First-principles data

Crystal	Functional	Remark	Log10 of the forward rate constant in s⁻¹ (200 °C)	Log10 of the forward rate constant in s⁻¹ (300 °C)	Log10 of the forward rate constant in s⁻¹ (400 °C)	Log10 of the backward rate constant in s⁻¹ (300 °C, per site at unit coverages)
*Hf(NH2)F2 → *Hf(NH)F2 + *H on the Hf/N-terminated HfN(100) facet	harmonic transition-state theory on optB88-vdW//rev-vdW-DF2	the same calculation in rev-vdW-DF2 missed its lab check on barriers; the barrier may be too low, as DFT didn't follow the whole path	5.5	6.8	7.7	2.4